TASK run on missing O atom with H added, near the boundary of amorphous Al2O3 on amorphous InGaZn4O7, 0.4 Å into the amorphous Al2O3 from interface 2 (remark: one site in one model; the passivant doesn't stay bonded at the defect; a nearby site is lower; a lower state of another sort isn't counted; includes a wider rearrangement of the stack; an unsure charge correction; the same calculation in HSE06 missed its lab check) finished: thermodynamic transition level ε(+3/+1) relative to the valence band maximum of amorphous InGaZn4O7 = 2.19 eV
HSE run on an O vacancy with added H near the interface of amorphous HfO2 on amorphous InGaZn4O7, 2.7 Å into the amorphous InGaZn4O7 from interface 1 (remark: one site in one model; one charge is only metastable; the glass itself may hold the carrier; the passivant doesn't stay bonded at the defect; includes a wider rearrangement of the stack; this method missed its lab check) finished: thermodynamic transition level ε(+3/+1) relative to the valence band maximum of amorphous InGaZn4O7 = 2.75 eV